Computed values

With rev-vdW-DF2//PBE0-D3(BJ), we obtain for the gas-phase reaction SiHBr3 → SiBr3 + H (remark: not checked against measurements) a reaction enthalpy at 298 K of 350.3 kJ mol⁻¹.
Calculations on the reaction of IrF6 with CH3OH to form Ir(CH3O)F5 and HF in the gas phase with r2SCAN-D4//ωB97X-D3(BJ) (remark: the same calculation in ωB97M-V missed its lab check on transition metals' reaction enthalpies; strong spin-orbit coupling is left out) yield an enthalpy of reaction at 298 K of -60.3 kJ mol⁻¹.